GaGeO$_{3}$ in P-31m, no. 162 was studied in r2SCAN with HSE06 band edges, where its p-type Fermi-level pinning energy relative to the valence band maximum equals 2.20 eV. CaCdSe$_{4}$Sn$_{2}$ in P2/m, no. 10 was studied in r2SCAN+rVV10 with HSE06 band edges, where its p-type Fermi-level pinning energy relative to the valence band maximum equals -0.37 eV and its E$_{C}$ − E$_{F}$ at the n-type dopability limit equals 0.10 eV.